DFT results

Q: What does optB88-vdW give for Ba2 In1 Mg6 (C2/m, no. 12) (remark: doubtful: it includes the strain energy of another functional's geometry)?
A: The E_f is -0.17 eV atom⁻¹.